Q: What does r²SCAN give for Rb2UO4 (space group I4/mmm)?
A: The net spin moment is 0.00 μB/atom.

Task: estimate the r²SCAN+rVV10 result for RhSb (space group Pnma).
Answer: net spin moment 0.00 μB/atom

Q: What does r²SCAN give for BaSiN2 (space group P4_12_12)?
A: The net spin moment is 0.00 μB/atom.

Task: estimate the r²SCAN+D4 result for I-AuBr (space group I41/amd).
Answer: net spin moment 0.00 μB/atom

Task: estimate the GGA-PBEsol result for Bi2Te (space group P-3m1).
Answer: net spin moment 0.00 μB/atom

Task: estimate the r²SCAN result for Th2InH4 (space group I4/mcm).
Answer: net spin moment 0.00 μB/atom

Q: What does r²SCAN+rVV10 give for LuTe3 (space group P4/nmm)?
A: The net spin moment is 0.00 μB/atom.

Q: What does vdW-DF3-opt2 give for GeAsTe (space group P-3m1)?
A: The net spin moment is 0.00 μB/atom.

Task: estimate the r²SCAN result for La2WO6 (space group I-42m).
Answer: net spin moment 0.00 μB/atom

Q: What does r²SCAN give for Ca3MgTiN4 (space group Pnna)?
A: The net spin moment is 0.00 μB/atom.

Q: What does r²SCAN give for Ba2PdZrO6 (space group Fm-3m)?
A: The net spin moment is 0.00 μB/atom.

Task: estimate the r²SCAN result for TiRhGa (space group F-43m) (remark: the magnetic order is undecided).
Answer: net spin moment 0.49 μB/atom